Simulation summary

HSE06-D3(BJ)//r2SCAN+rVV10 gives the reaction O-H* + HfCl4 → O-HfCl3* + HCl (first ligand exchange) on hydroxylated m-ZrO2(001) (7.5 bridging OH nm⁻²) (A = 1.07 nm² per surface cell) (remark: r2SCAN+rVV10 missed its lab check on barriers; a higher saddle may lie on the way; a lower path may exist; the saddle covers only a later part of the step) an activation barrier (from the adsorbed state) of 1.28 eV, a transition-state energy (relative to the separated reactants) of -1.71 eV and a reverse barrier (from the adsorbed products) of 0.62 eV.
rev-vdW-DF2 predicts that cyclic C(CH2CH3)CH2CH2CHCHCH adsorbed on the Ru(10-11) surface has a zero-point energy change on adsorption of -0.12 eV, a net Bader charge on the adsorbate of -0.34 e, a work function change on adsorption (one adsorbate per 0.93 nm²) of -1.23 eV and a highest harmonic wavenumber of the adsorbate of 3023 cm-1.
CCSD(T)//ωB97X-D3(BJ) gives the gas-phase dissociation GeH2(SiH3) → GeH2 + SiH3 (remark: not checked against measurements) a bond dissociation energy at 0 K of 2.06 eV.
transition-state theory on optB88-vdW//r2SCAN+rVV10 predicts that the reaction [C6H6N]* + Mo(MeCp)(CO)2(NO) → [C6H6N]Mo(MeCp)(CO)(NO)* + CO (Mo(MeCp)(CO)2(NO) = dicarbonyl(methylcyclopentadienyl)(nitrosyl)molybdenum) at a full inhibitor layer of aniline (bound by aniline + OH* → C6H6N* + H2O; 4.5 per nm²), less one molecule per cell, on a-Al2O3 (7.2 OH/nm²) (A = 1.11 nm², P = 10 Pa) (remark: not checked against measurements; an unconfirmed saddle; one patch of a glass that a learned potential made; the slab has a lower form; with estimated vibrations) has a log10 of the net rate per site in s⁻¹, ignoring competing reactions (150 °C) of -19.8, a log10 of the net rate per site in s⁻¹, ignoring competing reactions (250 °C) of -16.5 and a log10 of the net rate per site in s⁻¹, ignoring competing reactions (350 °C) of -14.3.
rev-vdW-DF2 gives the NbSi2(10-12) slab with one S atom substituted at the Nb site 4.1 Å below its Si-terminated surface (S does not stay on-site when relaxed) a height of S above the clean surface's top atoms of -3.24 Å, a displacement of S from the lattice site of 1.06 Å, a distance from S to the nearest Si of 2.22 Å, a distance from S to the nearest Nb of 2.62 Å, a Bader charge of S of -1.21 e and a largest displacement of a host atom of 0.57 Å.
r2SCAN+rVV10 gives the reaction Si-N + HCl → Si-Cl + H-N of one molecule with one Si-N bond in H-containing amorphous SiOCN (11 at.% H, simulated as Si40O40N18C10H14) (at one 1.75 Å bond picked for a low product, with the attacked Si bonded to 2 O and 2 N, and the leaving N to 3 Si at angles of 125° and 126° to the bond, before the molecule comes) (remark: the glass is a bond-switching model) a Bader charge of the attacked Si of 3.18 e and a Bader charge of the leaving N of -2.29 e.
r2SCAN on r2SCAN+rVV10 geometries predicts that a surface Co atom (bonded to 9 Co, and to Mo of the adsorbate; level with the adsorbate-free surface's top heavy atom) beside reacted MoO2Cl2 (split into ClMoO2 (on Co) and Cl (on Co)) on clean Co(0001) surface (coverage 1.19 × 10¹⁴ cm⁻²) (remark: other products may be lower) has a Bader charge of Co (ground state) of -0.26 e, a Bader charge of Co (with the core hole, counting its charge) of -0.31 e, a local spin moment of Co (ground state) of 1.48 μB and a local spin moment of Co (with the core hole) of 0.30 μB.
rev-vdW-DF2 predicts that CHCCHCC(a) → CHCCH(a) + C2(a) on the molybdenum (110) surface (remark: this method missed its lab check; the barrier may be too low, as DFT didn't follow the whole path) has an activation barrier from the adsorbed reactant of 0.92 eV.
LAK on r2SCAN geometries gives an O atom (bonded to 3 Ga; 2.81 Å from the defect) at interstitial H (charge -1; as H on metal; nearest metals Ga at 1.5 Å, Ga at 3.6 Å, Ga at 3.6 Å and Zn at 3.9 Å) in InGaZnO4 in a low-density amorphous state at 4.75 g/cm³ (remark: such values missed their lab check; a learned potential made the glass; usually not the lowest form at this charge) a quadrupole coupling C_Q of ¹⁷O of 5.21 MHz.
rev-vdW-DF2 gives the elementary step *RhO(Me-amd) → *Rh(Me-amd) + *O over Rh(111) (Me-amd: N,N'-dimethylacetamidinate) (remark: this method puts whole depositions too far uphill) a reaction energy (each species adsorbed separately) of 0.18 eV.
ωB97M-V//ωB97X-D3(BJ) gives the TiCl(OH) + Cl⁺ + 2e⁻ channel in the electron ionization of gas-phase TiCl2(OH) (remark: not checked against measurements) a thermochemical threshold energy at 0 K of 17.63 eV.
r2SCAN on HSE06 geometries gives B_{Si} in sinoite (disilicon dinitride oxide) (charge 0, spin 1/2, about C1 symmetry, nucleus: O with 1 B at 1.45 Å and 1 Si at 1.62 Å, 2.45 Å from the atom with the most spin) a quadrupole coupling eQVzz/h of ¹⁷O of -6.01 MHz and a net spin on the atom (in its Voronoi cell) of 0.052 electrons.